- Cu4Si (I4/m), +0.75% uniaxial strain along [001]: HSE softest optical mode frequency at q = 0 (negative if unstable) 117.9 cm⁻¹